First-principles data

- Cu3 La4 Pd1 (space group No. 25): r2SCAN mean Bader atomic volume of lanthanum 25.8 Å³, mean Bader atomic volume of palladium 27.7 Å³, mean Bader atomic volume of copper 23.8 Å³
- F9 Hg3 Rb1 (space group No. 191): r2SCAN mean Bader atomic volume of rubidium 33.5 Å³, mean Bader atomic volume of mercury 16.6 Å³, mean Bader atomic volume of fluorine 17.1 Å³
- Po6 Tl2 U3 (space group No. 12): r2SCAN+rVV10 mean Bader atomic volume of uranium 25.1 Å³, mean Bader atomic volume of thallium 33.0 Å³, mean Bader atomic volume of polonium 48.1 Å³
- Co3 Hf2 Pt3 (space group No. 47): r2SCAN mean Bader atomic volume of hafnium 11.7 Å³, mean Bader atomic volume of cobalt 12.1 Å³, mean Bader atomic volume of platinum 18.8 Å³
- PtSc6Se3S2 (space group C2/m): r2SCAN mean Bader atomic volume of platinum 31.3 Å³, mean Bader atomic volume of scandium 11.0 Å³, mean Bader atomic volume of selenium 29.0 Å³, mean Bader atomic volume of sulfur 25.5 Å³
- Al4 Ca1 Ni2 (space group No. 62): r2SCAN mean Bader atomic volume of calcium 12.4 Å³, mean Bader atomic volume of nickel 26.1 Å³, mean Bader atomic volume of aluminum 11.5 Å³
- C-type VP3O9 (space group No. 9): r2SCAN+U mean Bader atomic volume of vanadium 7.9 Å³, mean Bader atomic volume of phosphorus 2.8 Å³, mean Bader atomic volume of oxygen 15.8 Å³
- Ce1 P2 Rb3 Se8 (space group No. 14): r2SCAN+rVV10 mean Bader atomic volume of rubidium 29.3 Å³, mean Bader atomic volume of cerium 21.2 Å³, mean Bader atomic volume of phosphorus 14.6 Å³, mean Bader atomic volume of selenium 36.5 Å³
- Se3 Ta1 (space group No. 11): r2SCAN+rVV10 mean Bader atomic volume of tantalum 13.0 Å³, mean Bader atomic volume of selenium 24.6 Å³
- Mg1 P1 Pd5 (space group No. 123): r2SCAN mean Bader atomic volume of magnesium 5.4 Å³, mean Bader atomic volume of palladium 17.6 Å³, mean Bader atomic volume of phosphorus 12.2 Å³
- Al3 Hf3 Ir2 Rh1 (space group No. 189): r2SCAN mean Bader atomic volume of hafnium 13.4 Å³, mean Bader atomic volume of rhodium 29.3 Å³, mean Bader atomic volume of iridium 28.9 Å³, mean Bader atomic volume of aluminum 8.3 Å³
- Fe2 Pt2 Rh1 (space group No. 12): r2SCAN mean Bader atomic volume of iron 10.1 Å³, mean Bader atomic volume of rhodium 15.1 Å³, mean Bader atomic volume of platinum 17.5 Å³
- FeBe4Al (space group F-43m): r2SCAN mean Bader atomic volume of iron 18.0 Å³, mean Bader atomic volume of beryllium 3.4 Å³, mean Bader atomic volume of aluminum 6.5 Å³
- K2(HCO3)F·H2O (space group P21/m): r2SCAN mean Bader atomic volume of potassium 19.8 Å³, mean Bader atomic volume of hydrogen 1.6 Å³, mean Bader atomic volume of carbon 3.6 Å³, mean Bader atomic volume of oxygen 18.5 Å³, mean Bader atomic volume of fluorine 16.6 Å³
- AuRh2Te4 (space group C2/m): r2SCAN mean Bader atomic volume of gold 21.7 Å³, mean Bader atomic volume of rhodium 17.7 Å³, mean Bader atomic volume of tellurium 28.3 Å³
- Al1 Cu1 Mg3 Y3 Zn1 (space group No. 174): r2SCAN mean Bader atomic volume of yttrium 18.7 Å³, mean Bader atomic volume of magnesium 9.2 Å³, mean Bader atomic volume of copper 40.9 Å³, mean Bader atomic volume of zinc 37.0 Å³, mean Bader atomic volume of aluminum 41.4 Å³
- Mg1 Pd2 Pt4 (space group No. 12): r2SCAN mean Bader atomic volume of magnesium 5.1 Å³, mean Bader atomic volume of palladium 16.3 Å³, mean Bader atomic volume of platinum 17.2 Å³
- ordered TiI0.5Cl2.5 (space group No. 38): r2SCAN+U+rVV10 mean Bader atomic volume of titanium 9.5 Å³, mean Bader atomic volume of iodine 43.9 Å³, mean Bader atomic volume of chlorine 30.8 Å³
- K2Cr3O10 (space group P21/c): r2SCAN mean Bader atomic volume of potassium 19.9 Å³, mean Bader atomic volume of chromium 7.3 Å³, mean Bader atomic volume of oxygen 17.7 Å³
- Cs3EuF6 (space group R-3m): r2SCAN mean Bader atomic volume of cesium 36.7 Å³, mean Bader atomic volume of europium 15.1 Å³, mean Bader atomic volume of fluorine 18.1 Å³
- La1 Li1 N4 Zr2 (space group No. 63): r2SCAN mean Bader atomic volume of lithium 2.5 Å³, mean Bader atomic volume of lanthanum 18.3 Å³, mean Bader atomic volume of zirconium 10.9 Å³, mean Bader atomic volume of nitrogen 14.5 Å³
- LaAgAuSi2 (space group I-4m2): r2SCAN mean Bader atomic volume of lanthanum 21.5 Å³, mean Bader atomic volume of silver 18.6 Å³, mean Bader atomic volume of gold 22.8 Å³, mean Bader atomic volume of silicon 17.6 Å³
- SnON (space group C2/m): r2SCAN+rVV10 mean Bader atomic volume of tin 24.2 Å³, mean Bader atomic volume of oxygen 13.2 Å³, mean Bader atomic volume of nitrogen 18.0 Å³
- Ti5Sb3N (space group P63/mcm): r2SCAN mean Bader atomic volume of titanium 11.1 Å³, mean Bader atomic volume of antimony 27.8 Å³, mean Bader atomic volume of nitrogen 11.6 Å³